{"formula": "a-InGaZnO₄ (cooling rate 3 K/ps)", "case": "Ga atom (bonded to 5 O at 1.84 to 2.12 Å), defect-free, melt-quenched sample 1", "xc": "LAK on r²SCAN geometries", "remark": "such values missed their lab check; a learned potential made the glass", "quadrupole coupling C_Q of ⁷¹Ga [MHz]": -13.2}